Calculated properties

formula & space group & case & theory & result & experiment \\
\hline
YHfB$_{4}$ & Immm, No. 71 & - & GGA-PBEsol & min. optical phonon freq. at Γ (imag. as negative) 178.2 cm-1; electron-phonon coupling parameter 0.250; electronic mean free path at T = 300 K 17.01 nm & - \\
Ba4N2FCl & R-3m & - & PBEsol0 & atomic volume 24.4 Å³ per atom & - \\
Pt$_{2}$AlGaGe$_{2}$ & P-4m2, No. 115 & - & PET-OMat-S (machine-learned potential) & atomic volume 18.1 Å³ per atom & - \\
K$_{2}$PbSnBi$_{2}$ & P3m1, No. 156 & - & r²SCAN & min. optical phonon freq. at Γ (imag. as negative) 26.22 cm-1 & - \\
Cd2Mg2S3Se & Pmm2 & - & r2SCAN+SOC & atomic volume 24.8 Å³ per atom & - \\
WV$_{3}$C$_{4}$ & Pmm2, No. 25 & - & HISS & density of states within about 0.2 eV of the Fermi energy 0.396 states/eV per atom & - \\
PdTe5 & P2/m & - & HISS & min. optical phonon freq. at Γ (imag. as negative) 23.14 cm-1 & - \\
In2GaP3 & Cmc21 & - & r²SCAN & min. optical phonon freq. at Γ (imag. as negative) 51.54 cm-1; average lattice thermal conductivity at 300 K 35.61 W m-1 K-1; direction-averaged lattice contribution to the thermal conductivity at 300 K with every element isotopically pure 36.25 W m-1 K-1 & - \\
CoPb$_{2}$ & I4/mcm, No. 140 & - & vdW-DF3-opt1 & atomic volume 20.5 Å³ per atom & - \\
TaNi$_{2}$Al & P4/mmm, No. 123 & - & HSE & ΔE$_{f}$ -0.42 eV/atom & - \\
MgGeBi$_{2}$ & I-42d, No. 122 & - & r²SCAN & atomic volume 34.3 Å³ per atom & - \\
CdAl$_{2}$GeSbAs$_{3}$ & Cm, No. 8 & - & LDA & reciprocal of the direction-averaged inverse hole effective mass 0.138 mₑ; polycrystalline shear modulus in the Voigt-Reuss-Hill approximation 34.36 GPa; Young's modulus (Voigt–Reuss–Hill average) 87.64 GPa; Γ-point frequency of the computational cell's topmost phonon branch 349.3 cm-1; Poisson's ratio (Voigt–Reuss–Hill average) 0.276; longitudinal wave velocity of the polycrystalline aggregate 4.737 km/s & - \\
MgZn$_{3}$S$_{3}$Te & Pmn2$_{1}$, No. 31 & - & HSE & ΔE$_{f}$ -0.99 eV/atom & - \\
HfTe & P4/nmm & - & rVV10 & calculated E$_{gap}$ 0.00 eV & - \\
orthorhombic potassium cyanide & Pmmn, No. 59 & +4.5% shear deformation between [001] and [100] & r2SCAN+D3(BJ) & static dielectric constant ε$_{0}$ 4.2 & unstrained KCN (Fm-3m): static permittivity = 6.15 (298 K, at 2 MHz) \\
zincblende beryllium selenide & F-43m, No. 216 & -0.5% biaxial strain parallel to (001) & r²SCAN & mass per unit volume 4.275 g cm⁻³; ⟨d$_{NN}$⟩ 2.231 Å; shortest Be nearest-neighbour distance 2.231 Å; d$_{max}$ from Be to its first coordination shell 2.231 Å; lattice strain Δd/d$_{0}$ of the (001) planes 0.384 % & unstrained BeSe (sphalerite, F-43m): density = 4.315 g/cm³ \\